Computed values

With rVV10, we obtain for TiMoS4 (P-1) an electronic density of states near the Fermi level (within about 0.4 eV) of 0.590 states/eV per atom.
With optB88-vdW, we obtain for PbSnSi3CGe4 (Cm) an electronic density of states near the Fermi level (within about 0.4 eV) of 0.176 states/eV per atom.
With vdW-DF2, we obtain for cuprite dicopper oxide (111) (9.8-Å-thick slab) a calculated min. direct gap of 0.497 eV. In the lab, bulk Cu2O (Pn-3m) shows a band gap of 2.02 eV.
Calculations on zinc-blende indium(III) nitride (110) (3.6-Å-thick slab) with GGA-PBE yield a calculated min. direct gap of 1.180 eV. Experiment gives bulk InN (zincblende, F-43m) a band gap of 0.61 eV (direct).
With GGA-PBE, we obtain for the (010) surface of Al3P2As (Imm2) (5.9 Å film) an E_vac − E_CBM of 5.12 eV.
Calculations on HfSSe (Cm) with HSE06@PBE yield a calculated energy gap of 1.46 eV.
Calculations on lead replacing indium (site 1 of 2) in GaInP2 (R3m) (on 1 of 8 sublattice sites) with revTPSS (remark: doubtful: it includes the strain energy of another functional's geometry) yield a substitution energy of 1.65 eV.
Calculations on monoclinic lanthanum orthoborate (010) (7.7-Å-thick slab) with PBE0@PBE (remark: doubtful) yield a calculated energy gap of 6.86 eV.
Calculations on the (11-20) surface of Hg2PBr (R3m) (4.3 Å film) with GGA-PBEsol yield a surface formation energy of 0.09 J/m^2.
With GGA-PBE, we obtain for iridium (110) (4.1-Å-thick slab) a surface formation energy of 2.86 J/m^2.
With PBE+D3(BJ), we obtain for a sheet of W3TaS8 (Cm) (2 ML) an electronic density of states near the Fermi level (within about 0.2 eV) of 0.310 states/eV per atom.
Calculations on a sheet of O1-CoO2 (P-3m1) (1 layer) with rev-vdW-DF2 yield a cleavage energy E_cl of 0.36 J/m^2.
With HSE06@PBE, we obtain for the (001) surface of rock-salt CsCl (Fm-3m) (10.3 Å film) an E_vac − E_CBM of 0.88 eV.
Calculations on K4TaBiSb2O12 (I4/mmm) with SevenNet-l3i5 (machine-learned potential) yield a modulus of rigidity (Hill average) of 94.50 GPa, a modulus of elasticity (Hill average) of 224.3 GPa, a highest Γ-point phonon frequency of the simulation cell of 819.3 1/cm and a formation energy referenced to the P4/mmm phases of K2TaSbO6 and K2BiSbO6 of 5.249 meV/atom.
With LDA, we obtain for a sheet of GeSb2Se4 (R3m) (2 layers) (remark: doubtful) a work function φ of 4.76 eV.
With GGA-PBE, we obtain for Cu2Ni3Co2 (11-20) (R3m) (6.2-Å-thick slab) an electronic density of states near the Fermi level (within about 0.2 eV) of 1.141 states/eV per atom, a degree of spin polarisation around E_F of -70.93 % and a maximum local spin moment of 1.922 Bohr magnetons.